DFT results

Cs2HgGeCl6 [No. 225] by PBEsol (remark: without LO-TO splitting) => ω_max(Γ) 236 cm-1
SnSi3 [No. 166], (0001)-plane biaxial strain: +3%, cell clamped out of plane by CHGNet 0.3.0 (machine-learned potential) (remark: without LO-TO splitting) => ω_max(Γ) 367 cm-1
V4WRu [No. 65] by PBEsol (remark: without LO-TO splitting) => ω_max(Γ) 335 cm-1
Mg2Co3Ga [No. 166], (0001)-plane biaxial strain: +1% by PBEsol (remark: without LO-TO splitting) => ω_max(Γ) 339 cm-1
AgAlSe2 (silver aluminum selenide) [No. 156], uniaxial strain ε = +0.75% along [1-100] by HSE06 (remark: without LO-TO splitting) => ω_max(Γ) 366 cm-1
Cs2Ca2SbBi [No. 99] by HISS+SOC (remark: without LO-TO splitting) => ω_max(Γ) 189 cm-1
InGa2Al3As6 [P3m1] by PET-OMat-S (machine-learned potential) (remark: without LO-TO splitting) => ω_max(Γ) 360 cm-1
KLaO2 [No. 194] by r2SCAN (remark: without LO-TO splitting) => ω_max(Γ) 443 cm-1